Simulation summary

According to phonons alone in PBEsol, with the spins held in order, at 300 K, FeCoPt2 (P4/mmm) has a phonon-limited resistivity at 300 K of 4.23 μΩ cm and a phonon-limited mean free path of electrons at 300 K of 34.1 nm.